Computed values

compound & space group & case & theory & surface energy σ [J/m^2] \\
\hline
BaMg6Ag4 & P-6m2 & (20-21) surface & DFT (r2SCAN) & 0.72 \\
orthorhombic AlFe3Si5Ta3 & Immm, no. 71 & (0 0 1) facet & DFT (r2SCAN) & 2.26 \\
triclinic Ga7MnO28Si8 & P1, no. 1 & (0 1 0) facet & DFT (r2SCAN) & 1.12 \\
hexagonal As3Ca2Pd4 & P-62m, no. 189 & (21-30) facet & DFT (r2SCAN) & 0.92 \\